chalcopyrite MgSnAs2 (I-42d) by r²SCANh → V/N 27.4 Å³ per atom
ScFeGe (21-31) surface (P-62m) by r²SCAN → γ_surf 1.65 J m-2
Ba2LuBiO6 (R-3) by r²SCAN+rVV10 → theoretical density 8.17 g/cc, formation energy with respect to competing phases -107 meV per atom, E_coh 5.62 eV per atom
LiPdPt6 (110) surface (Fm-3m) by r²SCAN → workfunction 5.02 eV
Ba2SeO5 (I4mm), start: r²SCAN by G0W0@r²SCAN → lowest direct QP gap from one-shot GW starting from r2SCAN 4.84 eV, smallest vertical gap minus band gap by single-shot GW on r2SCAN orbitals 0.00 eV
ZnNiSi2O6 (C2/c) by r²SCAN+U → V/N 10.8 Å³ per atom
Tb16FeP15 (Im-3m) by PBEsol → shear elastic modulus 57 GPa, Young's modulus 141 GPa
MoTe (P63/m) by r²SCAN+rVV10 → V/N 27.2 Å³ per atom
Zn3BeSe4 (P-43m), Ag-on-Zn substitution (Ag(Zn)) by the study of a defect (r²SCAN, against HSE06's band edges, with one trapped carrier's self-interaction removed) → defect formation energy E_f (E_F at midgap, most favorable chemical potentials) 0.11 eV
Ca7Co6O19 (P1) by r²SCAN → ΔH_f -2.06 eV per atom
reidite (ZrSiO4) (I41/a) by r²SCAN → bulk elastic modulus 246 GPa [measured: ZrSiO4 (zircon, I41/amd): bulk modulus = 227 GPa (single crystal, linear P-V fit, static compression XRD)]
Bi3RuTa12O36 (P1) by r²SCAN (remark: the magnetic order is undecided) → magnetic moment 0.10 Bohr magnetons per atom
Zr2ZnSn3 (Pmma), no spin by r²SCAN → V/N 21.6 Å³ per atom
Cu4ZrTe4 (I-42m) by r²SCANh → calculated bandgap 1.98 eV
Fe2Co2Al (01-15) surface (R-3m) by r²SCAN (remark: on (01−15), O next to Fe, H to Co and Fe) → activation barrier E_a for H2O(ads) dissociation calculated with the r2SCAN functional 0.64 eV, dissociative adsorption barrier of gas-phase H2O (r2SCAN) 0.08 eV, energy of the H2O dissociation transition state with the r2SCAN functional 0.078 eV
NiGe2 (Cmce), interstitial Be (Be(i)) by r²SCAN (remark: with one Ni atom pushed out of its site) → ΔV on adding one Be atom 12.2 Å^3
YGaN2 (Pna21) by derived from a search for surface states (r²SCAN) (remark: may differ on a face or cut of like energy) → bulk bandgap retention at the surface with a semilocal functional 87 %
Zr7Co3 (P63mc) by r²SCAN → shear elastic modulus 33 GPa, Young's modulus 90 GPa
Zn2AlO2N (Cmc21) by r²SCAN+rVV10 → theoretical density 5.03 g/cc, formation energy with respect to competing phases 22 meV per atom, E_coh 4.65 eV per atom
Sc3Ru2Zn (P4/mmm), interstitial Be by r²SCAN → binding energy E_b of one inserted Be atom -1.57 eV, ΔV on adding one Be atom 13.8 Å^3, difference in total cell magnetic moment (with minus without one interstitial Be atom) 0.00 μ_B
Gd4O4(BO3)Cl (P21/c) by r²SCAN → V/N 14.6 Å³ per atom
AgZn2InS4 (I-4) by r²SCAN → theoretical density 4.57 g/cc, formation energy with respect to competing phases 13 meV per atom, E_coh 3.27 eV per atom
MgGa2SiN4 (Pmn21) by r²SCAN+rVV10 → STH binding energy 0.12 eV, self-trapped hole level depth 0.69 eV
CsYCdSe3 (Cmcm) by HSE06+D3 → ΔH_f -1.59 eV per atom